Calculated properties

amorphous Si<sub>3</sub>N<sub>4</sub>, surface groups: 4.3 NH<sub>2</sub>/nm² + 4.3 NH/nm², reaction [C5H7O2]* + MoO2Cl2 → Cl* + [C5H7O2]MoO2Cl at a full inhibitor layer of acetylacetone (enol) (bound by Hacac + NH2* → C5H7O2* + NH3; 3.4 per nm²), supercell area of 1.16 nm² by r2SCAN+rVV10 (remark: not checked against measurements; a higher saddle may lie on the way; its edge-sharing tetrahedra may be unusually reactive; one patch of a glass that a learned potential made; the slab has a lower form) => transition-state energy referenced to the reactants at infinite separation 2.45 eV, reaction barrier from the adsorbed state 3.46 eV
α-cristobalite SiO<sub>2</sub>(101) with single silanols (one OH per surface Si) at 4.9 per nm², reaction O-GaMe2* + O3 → O-GaMe(CH2-OOOH)* (oxidant's insertion; following O-H* + GaMe3 → O-GaMe2* + CH4; the grafted Ga is bonded to one O and one OH of the surface), surface supercell of 1.63 nm² by ωB97M-V//r2SCAN+rVV10 (remark: not checked against measurements; one determinant describes ozone poorly) => apparent barrier referenced to separated reactants 0.67 eV, reverse activation energy 2.96 eV
non-crystalline Al<sub>2</sub>O<sub>3</sub> with 7.2 surface OH groups per square nanometer, reaction O-H* + MoO2Br2 → O-MoO2Br* + HBr at a full inhibitor layer of acetic acid (bound by AcOH + OH* → C2H3O2* + H2O; 5.4 per nm²), supercell area of 1.11 nm² by rev-vdW-DF2//r2SCAN+rVV10 (remark: not checked against measurements; one patch of a glass that a learned potential made; the reference layer relaxed to a lower form; the slab has a lower form) => transition-state energy referenced to the reactants at infinite separation 1.08 eV, reaction barrier from the adsorbed state 1.78 eV, increase in TS energy caused by the inhibitor, relative to the uninhibited surface, each at its best site 1.84 eV, overall reaction energy, separated reactants to separated products 1.18 eV
clean W(110) surface, reaction [C5H14NSi]* + HfCp2Me2 → Me* + [C5H14NSi]Hf(C5H5)2Me* (HfCp2Me2 = bis(cyclopentadienyl)dimethylhafnium) at a full inhibitor layer of (dimethylamino)trimethylsilane (bound by SiMe3(NMe2) → SiC5H14N* + ½ H2; 2.0 per nm²), supercell area of 1.48 nm² by rev-vdW-DF2//r2SCAN+rVV10 (remark: not checked against measurements; from a constrained structure, not a true saddle) => transition-state energy referenced to the reactants at infinite separation 1.47 eV, reaction barrier from the adsorbed state 2.05 eV
ZrO<sub>2</sub> in the amorphous state, reaction Zr-O + H2O → Zr-OH + H-O of one molecule with one Zr-O bond, one site picked for a low-lying product, d(Zr–O) = 1.96 Å, ∠Zr–O–Zr = 146°, attacked Zr bound to 6 O, leaving O to 2 Zr by r2SCAN on r2SCAN+rVV10 geometries (remark: barely checked against measurements; a learned potential made the glass; other bonds change too; probably about 0.2 eV too low, to judge by coupled cluster on molecules; the search is unsure in glasses with a metal; the attacked bond doesn't fully break) => TS energy (relative to the isolated molecule and bare glass) 0.01 eV, activation energy relative to the molecule's lowest-energy state next to the bond 0.54 eV
amorphous HfO2 with 6.7 OH per nm², reaction O-[C4H12NSi]* + Hf(MeCp)2Me(OMe) → O-Hf(MeCp)2(OMe)* + [C4H12NSi]Me (Hf(MeCp)2Me(OMe) = methoxo(methyl)bis(methylcyclopentadienyl)hafnium) at a full inhibitor layer of bis(dimethylamino)dimethylsilane (bound by SiMe2(NMe2)2 + H* → SiC4H12N* + C2H7N; 1.7 per nm²), less one molecule per cell,, 1.19 nm² cell by optB88-vdW//r2SCAN+rVV10 (remark: not checked against measurements; an unconfirmed saddle; one patch of a glass that a learned potential made; other bonds change too) => transition-state energy referenced to the reactants at infinite separation 1.35 eV, reaction barrier from the adsorbed state 3.06 eV
clean Ru(0001) surface, reaction Hf(NMe2)4 → C8H23HfN4* + H* (by C-H scission; Hf(NMe2)4 = tetrakis(dimethylamido)hafnium) at a full inhibitor layer of isopropanol (bound by iPrOH → C3H7O* + ½ H2; 3.8 per nm²), less one molecule per cell,, supercell area of 1.57 nm² by optB88-vdW//r2SCAN+rVV10 (remark: not checked against measurements; the inhibitors move aside, over an unknown barrier) => transition-state energy referenced to the reactants at infinite separation -0.44 eV, reaction barrier from the adsorbed state 0.02 eV, increase in TS energy caused by the inhibitor, relative to the uninhibited surface, each at its best site 2.29 eV
bare Mo(110), reaction MoO2Cl2 → MoO2Cl* + Cl* at a full inhibitor layer of trimethoxy(propyl)silane (bound by Si(nPr)(OMe)3 → SiC5H13O2* + CH2O* + ½ H2; 2.0 per nm²), less one molecule per cell,, 1.54 nm² cell by optB88-vdW//r2SCAN+rVV10 (remark: not checked against measurements; an unconfirmed saddle) => transition-state energy referenced to the reactants at infinite separation -4.73 eV, reaction barrier from the adsorbed state 0.24 eV
clean Cu(111) surface, reaction Ru(tmm)(CO)3 → Ru(tmm)(CO)2* + CO* (Ru(tmm)(CO)3 = tricarbonyl(trimethylenemethane)ruthenium) at a full inhibitor layer of benzotriazole (bound by benzotriazole → C6H4N3* + ½ H2; 4.7 per nm²), less one molecule per cell,, supercell area of 1.48 nm² by r2SCAN+rVV10 (remark: not checked against measurements; the inhibitors move aside, over an unknown barrier) => transition-state energy referenced to the reactants at infinite separation 1.24 eV, reaction barrier from the adsorbed state 1.81 eV, increase in TS energy caused by the inhibitor, relative to the uninhibited surface, each at its best site 1.99 eV, ΔE<sub>rxn</sub> (separated reactants → adsorbed products) 1.22 eV
bare TiN(100), reaction [C6H4N3]* + Ru(EtCp)2 → EtCp* + [C6H4N3]Ru(EtCp)* (Ru(EtCp)2 = bis(ethylcyclopentadienyl)ruthenium) at a full inhibitor layer of benzotriazole (bound by benzotriazole → C6H4N3* + ½ H2; 5.0 per nm²), 1.78 nm² cell by rev-vdW-DF2//r2SCAN+rVV10 (remark: not checked against measurements; a surface atom is drawn up, over an unknown barrier; from a constrained structure, not a true saddle; its electronic state is in doubt) => transition-state energy referenced to the reactants at infinite separation 12.46 eV, reaction barrier from the adsorbed state 13.09 eV